DFT results

r²SCAN predicts that trigonal Bi2Lu6MgNaTe6 [P3m1, trigonal] has a modulus of rigidity of 23 GPa and a Young modulus of 59 GPa. r2SCAN+rVV10 predicts that Sn2Te3 [R-3m] has a modulus of rigidity of 9 GPa and a Young modulus of 24 GPa. r²SCAN gives tetragonal GeN4ScTa [P41, tetragonal] a modulus of rigidity of 134 GPa and a Young modulus of 335 GPa. GGA-PBEsol gives Cu2Ga4Bi [I4/mmm] a modulus of rigidity of 14 GPa and a Young modulus of 41 GPa. r²SCAN gives trigonal FKO2Ta [P3121, trigonal] a modulus of rigidity of 72 GPa and a Young modulus of 185 GPa. GGA-PBEsol predicts that rhombohedral C4ScTaTiW [R3m, rhombohedral] has a modulus of rigidity of 208 GPa and a Young modulus of 502 GPa. r²SCAN predicts that kyanite-type Al2GeO5 [P-1, triclinic] has a modulus of rigidity of 114 GPa and a Young modulus of 281 GPa. r²SCAN predicts that monoclinic Cu9Ga4Li2NiS16 [Pm, monoclinic] has a modulus of rigidity of 24 GPa and a Young modulus of 66 GPa. r²SCAN gives monoclinic Bi4Ga4In6O21Sc2 [Cm, monoclinic] a modulus of rigidity of 49 GPa and a Young modulus of 130 GPa. r²SCAN predicts that Zr8B12SeS [P-6m2] has a modulus of rigidity of 193 GPa and a Young modulus of 446 GPa. GGA-PBEsol gives SrNd3Te4 [Pm-3m] a modulus of rigidity of 26 GPa and a Young modulus of 68 GPa. r²SCAN gives rhombohedral Cl2N2Ti3 [R-3m, rhombohedral] a modulus of rigidity of 31 GPa and a Young modulus of 77 GPa. r2SCAN+U gives Cu3HfTa3O11 [Cc] a modulus of rigidity of 47 GPa and a Young modulus of 130 GPa. r2SCAN+rVV10 predicts that rhombohedral BiPdSe3Y4 [R3m, rhombohedral] has a modulus of rigidity of 33 GPa and a Young modulus of 87 GPa. r2SCAN+rVV10 gives rhombohedral InPSSi [R3m, rhombohedral] a modulus of rigidity of 23 GPa and a Young modulus of 56 GPa. r²SCAN gives rhombohedral Al14SiTa2Zn3 [R-3m, rhombohedral] a modulus of rigidity of 41 GPa and a Young modulus of 108 GPa. r2SCAN+rVV10 gives rhombohedral Hg3Mo8Se16 [R3m, rhombohedral] a modulus of rigidity of 23 GPa and a Young modulus of 59 GPa. r²SCAN predicts that SrAl4O7 [C2/c] has a modulus of rigidity of 53 GPa and a Young modulus of 137 GPa. r²SCAN predicts that SnO2 [Pbca] has a modulus of rigidity of 80 GPa and a Young modulus of 210 GPa. When SnO2 (P42/mnm) is measured, the Young's modulus is 236 GPa (298 K). When SnO2 (rutile, P42/mnm) is measured, the shear modulus is 101.8 GPa. GGA-PBEsol predicts that monoclinic As2Ge2Mo5 [C2/m, monoclinic] has a modulus of rigidity of 90 GPa and a Young modulus of 228 GPa. r2SCAN+rVV10 gives orthorhombic AsCdSe3Tl [Pmn21, orthorhombic] a modulus of rigidity of 9 GPa and a Young modulus of 23 GPa. r2SCAN+rVV10 gives orthorhombic In2PbS4 [Pnma, orthorhombic] a modulus of rigidity of 29 GPa and a Young modulus of 77 GPa. GGA-PBEsol gives orthorhombic Ag3Cs2 [Immm, orthorhombic] a modulus of rigidity of 12 GPa and a Young modulus of 31 GPa. r2SCAN+U gives tetragonal Mn2O6Ti [P42/mnm, tetragonal] a modulus of rigidity of 123 GPa and a Young modulus of 314 GPa.